* benitoite-type BaTiSi3O9, neutral Li interstitial defect, 28-atom cell: r2SCAN largest shift of a host atom 0.291 Å
* BaThTe4 (space group C2/m): PBEsol formation energy -1.26 eV/atom
* YCuZn2 (space group Fm-3m): PBEsol (remark: doubtful: the cell and its end members may not have kept one structure) energy of mixing from YZn and CuZn in the Pm-3m structure 2.909 meV/atom
* HfTiO4 (hafnium titanate) (space group I-4m2), (100) slab, 5.9 Å film: WC electron affinity 4.01 eV
* Y2HfB6 (space group R-3m): r2SCAN calculated band gap 0.00 eV
* TiSiC2 (space group P3m1), neutral C vacancy defect (next to 1 Si and 3 Ti), 36-atom cell: PBEsol (remark: doubtful) net spin moment of the cell 0.414 μB, largest spin moment on one atom 0.065 μB
* Si5GeN8 (space group Pm), neutral N vacancy defect (site 8 of 8), 28-atom cell, from the pure elements: PBE (remark: doubtful) formation energy 5.40 eV
* Ti4GeSi7 (space group C2), Zr substituting for Ti (site 2 of 3), 1 in 8: WC (remark: doubtful: it includes the strain energy of another functional's geometry) substitution energy 0.15 eV